DFT results

Q: What does MS-B86bl give for a (110)-oriented Sr$_{2}$P surface (Fd-3m, #227) (11.0 Å slab)?
A: The electronic DOS in a window of about ±0.2 eV centered on the Fermi energy is 0.339 states/eV per atom.

Q: What does WC give for the (100) surface of AuAg2 (Immm) (10.0 Å film) (remark: doubtful)?
A: The electronic DOS in a window of about ±0.2 eV centered on the Fermi energy is 0.253 states/eV per atom.

Q: What does DFT-PBEsol give for a (100)-oriented Sc$_{2}$ZnAl$_{2}$ surface (P4/mbm, #127) (13.1 Å slab)?
A: The electronic DOS in a window of about ±0.2 eV centered on the Fermi energy is 0.803 states/eV per atom.

Q: What does BEEF-vdW give for Ta$_{3}$WMo (C2/m, #12)?
A: The electronic DOS in a window of about ±0.2 eV centered on the Fermi energy is 0.779 states/eV per atom.